Computed values

RbCdGaBr6 [P312]
functional: r2SCAN-L
electron effective mass: 0.70 m_e

titanium tantalum niobium carbide TiTaNbC₃ [P4mm], at the lattice parameters of VTaNbC₃
functional: DFT-HSE06
calculated band gap: 0.00 eV

In2AlSbAs2 [Cm]
functional: DFT-r2SCAN
remark: doubtful
hole mass (harmonic mean over directions): 0.105 m_e

CaCdYZn intermetallic [P4mm], at the lattice parameters of CaMgYZn
functional: DFT-PBEsol
density of states within about 0.2 eV of the Fermi level: 0.784 states/eV per atom
mean Fermi velocity: 3.528 10⁵ m/s
Drude plasma energy (mean over directions): 3.861 eV
Drude plasma energy (in the basal plane): 3.913 eV
Drude plasma energy (along c): 3.756 eV
resistivity times mean free path, ρλ (mean over directions): 16.23 10⁻¹⁶ Ω m²

Mg₂Zn₂SnSiO₈ [C2/m]
functional: rigid-ion Morse (force field)
shear modulus (Hill average): 71.16 GPa
Young's modulus (Hill average): 185.3 GPa
Poisson's ratio (Hill average): 0.302
longitudinal speed of sound in a polycrystal: 7.074 km/s
transverse speed of sound in a polycrystal: 3.766 km/s
elastic Debye temperature: 567.9 K

α-ZnP₂ [P4₃2₁2]
functional: DFT-r2SCAN
remark: without LO-TO splitting
highest zone-center phonon: 481 cm-1

TiNb₂Pt intermetallic [Ama2]
functional: PET-OMAD-S (machine-learned potential)
volume: 16.4 Å³/atom

calcium zinc tungsten oxide Ca₂ZnWO₆ [I4/m]
functional: DFT (LDA)
calculated smallest direct gap: 2.996 eV

gold indium sulfide AuInS₂ [R-3m]
functional: PET-OMAD-S (machine-learned potential)
elastic constant C44: 6.37 GPa
Poisson's ratio (Hill average): 0.389

indium bismuth tantalum oxide InBi₃Ta₄O₁₆ [P1]
functional: DFT-PBEsol
static dielectric constant: 45.6

calcium vanadium nitride Ca₃VN₃ [Cmcm]
functional: SCAN
remark: doubtful: it includes the strain energy of another functional's geometry
formation energy: -1.29 eV/atom

InAl₂P₂Sb [I-4m2]
functional: DFT-PBEsol
hole mass (harmonic mean over directions): 0.207 m_e
shear modulus (Hill average): 34.99 GPa
Young's modulus (Hill average): 89.47 GPa
elastic constant C11: 122.2 GPa
elastic constant C12: 28.77 GPa

strontium iron platinum phosphide SrFePtP₂ [I-4m2]
functional: MACE-MPA-0 (machine-learned potential)
shear modulus (Hill average): 28.89 GPa
Young's modulus (Hill average): 76.07 GPa
elastic constant C11: 159.5 GPa
elastic constant C12: 38.84 GPa
elastic constant C13: 48.74 GPa
elastic constant C33: 71.40 GPa

magnesium tantalum oxide Mg₂Ta₂O₇ [C2/m]
functional: DFT-r2SCAN
volume: 13.5 Å³/atom

Ti₄WNi₃ intermetallic [P4/mmm]
functional: SevenNet-l3i5 (machine-learned potential)
remark: doubtful: it relaxed to a cell whose proportions differ from the given one's by over 8%
lowest optical phonon at the zone centre (negative if imaginary): 46.79 cm⁻¹

NaTlCaS2 [C2/m]
functional: DFT (LDA)
volume: 24.2 Å³/atom